DFT results

Q: What does transition-state theory on optB88-vdW//r²SCAN+rVV10 give for the reaction O-[C6H12BO2]* + MoCl5 → O-MoCl4* + [C6H12BO2]Cl at a full inhibitor layer of pinacolborane (bound by HBpin + H* → BC6H12O2* + H2; 2.7 per nm²), less one molecule per cell, on amorphous Al2O3 film surface with an areal OH density of 7.2/nm² (surface cell area 1.11 nm², p = 10 Pa) (remark: not checked against measurements; an unconfirmed saddle; one patch of a glass that a learned potential made; the slab has a lower form; with estimated vibrations)?
A: The base-10 logarithm of the per-site net rate in s⁻¹ at 250 °C, assuming no competing reactions is 2.1, the base-10 logarithm of the per-site net rate in s⁻¹ at 400 °C, assuming no competing reactions is 1.3 and the base-10 logarithm of the per-site net rate in s⁻¹ at 550 °C, assuming no competing reactions is 0.9.

Task: estimate the transition-state theory on optB88-vdW//r²SCAN+rVV10 result for the reaction [C6H6N]* + Ru(chd)(CO)3 → [C6H6N]Ru(chd)(CO)2* + CO (Ru(chd)(CO)3 = tricarbonyl(1,3-cyclohexadiene)ruthenium) at a full inhibitor layer of aniline (bound by aniline → C6H6N* + ½ H2; 4.5 per nm²), less one molecule per cell, on TiN(100) (clean surface) (surface cell area 1.78 nm², p = 10 Pa) (remark: not checked against measurements; a spectator ligand has slipped on or left its metal; an unconfirmed saddle; the separated products may be too high; with estimated vibrations).
Answer: base-10 logarithm of the per-site net rate in s⁻¹ at 150 °C, assuming no competing reactions -20.3, base-10 logarithm of the per-site net rate in s⁻¹ at 250 °C, assuming no competing reactions -16.8 and base-10 logarithm of the per-site net rate in s⁻¹ at 350 °C, assuming no competing reactions -14.4

Q: What does transition-state theory on optB88-vdW//r²SCAN+rVV10 give for the reaction O-H* + MoCl5 → O-MoCl4* + HCl at a full inhibitor layer of phenol (bound by phenol + OH* → C6H5O* + H2O; 4.1 per nm²), less one molecule per cell, on amorphous SiO2 with 4.1 OH per nm² (1.45 nm² cell, gas at 10 Pa) (remark: not checked against measurements; one patch of a glass that a learned potential made; the slab has a lower form; with estimated vibrations)?
A: The base-10 logarithm of the per-site net rate in s⁻¹ at 250 °C, assuming no competing reactions is -15.0, the base-10 logarithm of the per-site net rate in s⁻¹ at 400 °C, assuming no competing reactions is -11.8 and the base-10 logarithm of the per-site net rate in s⁻¹ at 550 °C, assuming no competing reactions is -9.7.

Task: estimate the transition-state theory on HSE06-D3(BJ)//r²SCAN+rVV10 result for the reaction N-H* + SiCl4 → N-SiCl3* + HCl on a-Si3N4 slab terminated by NH2 (4.3 nm⁻²) and NH (4.3 nm⁻²) (surface cell area 1.16 nm², p = 10 Pa) (remark: r2SCAN+rVV10 missed its lab check on sticking probabilities; a lower path may exist; an adduct forms first, over the path's highest saddle; includes a surface proton's move; its edge-sharing tetrahedra may be unusually reactive; one patch of a glass that a learned potential made; the adsorbed by-product has given its proton to another atom; the slab has a lower form).
Answer: base-10 logarithm of the per-site net rate in s⁻¹ at 150 °C, assuming no competing reactions 3.6, base-10 logarithm of the per-site net rate in s⁻¹ at 250 °C, assuming no competing reactions 3.0, base-10 logarithm of the per-site net rate in s⁻¹ at 350 °C, assuming no competing reactions 2.6 and base-10 logarithm of the per-site net rate in s⁻¹ at 450 °C, assuming no competing reactions 2.3

Q: What does transition-state theory on rev-vdW-DF2//r²SCAN+rVV10 give for the reaction Hf(NEtMe)4 → HfC12H32N4(H)* (in which the surface's O-H bond parts, with what it took from the surface in brackets; Hf(NEtMe)4 = tetrakis(ethylmethylamido)hafnium) at a full inhibitor layer of bis(dimethylamino)dimethylsilane (bound by SiMe2(NMe2)2 + H* → SiC4H12N* + C2H7N; 1.7 per nm²) on amorphous HfO2 film surface with an areal OH density of 6.7/nm² (surface cell area 1.19 nm², p = 10 Pa) (remark: not checked against measurements; a product has no bond to the surface, and might desorb; one patch of a glass that a learned potential made; the product can fall back, so it assumes a further step that takes 1 s; with estimated vibrations)?
A: The base-10 logarithm of the per-site net rate in s⁻¹ at 150 °C, assuming no competing reactions is -14.4, the base-10 logarithm of the per-site net rate in s⁻¹ at 250 °C, assuming no competing reactions is -15.1 and the base-10 logarithm of the per-site net rate in s⁻¹ at 350 °C, assuming no competing reactions is -15.6.

Task: estimate the transition-state theory on rev-vdW-DF2//r²SCAN+rVV10 result for the reaction [C6H5O]* + MoCl5 → Cl* + [C6H5O]MoCl4* at a full inhibitor layer of phenol (bound by phenol → C6H5O* + ½ H2; 2.7 per nm²) on clean W(110) surface (surface cell area 1.48 nm², p = 10 Pa) (remark: not checked against measurements; with estimated vibrations).
Answer: base-10 logarithm of the per-site net rate in s⁻¹ at 250 °C, assuming no competing reactions 4.1, base-10 logarithm of the per-site net rate in s⁻¹ at 400 °C, assuming no competing reactions 4.1 and base-10 logarithm of the per-site net rate in s⁻¹ at 550 °C, assuming no competing reactions 3.9

Q: What does transition-state theory on optB88-vdW//r²SCAN+rVV10 give for the reaction Ru(tmm)(CO)3 → C7H5O3Ru* + H* (by C-H scission; Ru(tmm)(CO)3 = tricarbonyl(trimethylenemethane)ruthenium) at a full inhibitor layer of 1,2-ethanedithiol (bound by ethanedithiol → C2H5S2* + ½ H2; 3.2 per nm²) on bare Ru(0001) (1.57 nm² cell, gas at 10 Pa) (remark: not checked against measurements; assumes that the H is carried off; with estimated vibrations)?
A: The base-10 logarithm of the per-site net rate in s⁻¹ at 150 °C, assuming no competing reactions is -8.1, the base-10 logarithm of the per-site net rate in s⁻¹ at 250 °C, assuming no competing reactions is -6.8 and the base-10 logarithm of the per-site net rate in s⁻¹ at 350 °C, assuming no competing reactions is -5.9.

Q: What does transition-state theory on optB88-vdW//r²SCAN+rVV10 give for the reaction HfCl4 → HfCl3* + Cl* at a full inhibitor layer of butylsilane (bound by SiH3(nBu) → SiC4H11* + ½ H2; 6.1 per nm²) on clean Cu(111) surface (surface cell area 1.48 nm², p = 10 Pa) (remark: not checked against measurements; a surface atom is drawn up, over an unknown barrier; from a constrained structure, not a true saddle; the final products' energy is unknown; with estimated vibrations)?
A: The base-10 logarithm of the per-site net rate in s⁻¹ at 150 °C, assuming no competing reactions is -52.7, the base-10 logarithm of the per-site net rate in s⁻¹ at 250 °C, assuming no competing reactions is -42.6 and the base-10 logarithm of the per-site net rate in s⁻¹ at 350 °C, assuming no competing reactions is -35.7.